Simulation summary

When the Sc-decorated Σ5 (310)[001] symmetric tilt grain boundary in bcc Mo (1.27 solute atoms per nm²) is calculated with PBEsol (remark: the same calculation in r2SCAN missed its lab check), the minimum segregation energy over all sites, relative to the most stable bulk Mo site (negative if bound) is -0.29 eV. When Si diffusion along the coincidence interface of Mo(110) with Ti-terminated TiN(111) (matched at 14:13 surface cells, rotated by 0.8°, TiN strained by 0.2% and -2.7%) is calculated with r²SCAN (remark: this method missed its lab check; an idealized interface), the E$_{seg}$ relative to the most stable bulk Mo site (negative = bound) is -0.45 eV. We ran RPBE on N diffusion along the coincidence interface of Mo(110) with Ru(0001) (matched at 15:16 surface cells, rotated by 24.7°, Ru strained by 3% and 0.9%) (remark: the same calculation in r2SCAN missed its lab check; an idealized interface) and found that its E$_{seg}$ relative to the most stable bulk Mo site (negative = bound) is -0.77 eV. We ran RPBE on F diffusion along the coincidence interface of Mo(110) with Si-terminated 3C-SiC(111) (matched at 6:5 surface cells, rotated by 19.5°, SiC strained by 2.3% and 0.2%) (remark: the same calculation in r2SCAN missed its lab check; an idealized interface) and found that its E$_{seg}$ relative to the most stable bulk Mo site (negative = bound) is -2.45 eV.